Calculated properties

r2SCAN gives YRhCuAu in Pmmm, orthorhombic an atomic volume of 16.9 A^3/atom.